First-principles data

4H-SiC (space group P63mc), interstitial Co, 4H polytype, charge +1, 2 unpaired electrons, no free-carrier scattering, 1e20 defects/cm³ / HSE06 (partly with r²SCAN force constants) + T-matrix and Boltzmann transport (remark: the same calculation in r2SCAN missed its lab check on dopants that give free carriers; the defect's scattering is probably a little low; leaves out scattering by the defect's spin or reorientation) / in-plane (⊥ c) lattice thermal conductivity at room temperature 216 W/(m K) / phonon thermal conductivity parallel to the c-axis at room temperature 188 W/(m K)